Calculated properties

| compound | case | functional | remark | O IAO charge (ground state) [e] |
|---|---|---|---|---|
| o-phase Hf0.5Zr0.5O2(100) on an amorphous SiO2 layer | O atom (bonded to 1 Al at 1.74 Å and 1 Zr at 1.89 Å with an angle of 127°; bonded to the added Al; 0.5 Å into the orthorhombic Hf0.5Zr0.5O2 from the interface) at an O vacancy with 2 Al in place of Hf and Zr beside it (charge 0; 1.1 Å into the orthorhombic Hf0.5Zr0.5O2 from the interface) in a stack | HSE06 | one small model of the interface; the alloy is an ordered stand-in | -0.80 |